Computed values

At the r2SCAN level, Al2 In1 Mg3 Y6 (Immm, orthorhombic) shows a volume per atom of 25.5 Å^3/atom. At the HSE06 level, Ti3GaAl2 (Cmmm) shows a volume per atom of 15.8 Å^3/atom. At the SCAN+rVV10 level, La2NiZnB (P4/mmm) shows a volume per atom of 22.1 Å^3/atom. According to PBEsol, MgGaAlSe2STe (P1) has a volume per atom of 25.8 Å^3/atom.